Calculated properties

Nb5Mn5Si6 (P31m)
functional: MACE-MPA-0 (machine-learned potential)
mean atomic volume: 14.5 Å³ per atom

TiSiC2 (P3m1)
functional: PET-OMAD-S (machine-learned potential)
mean atomic volume: 11.6 Å³ per atom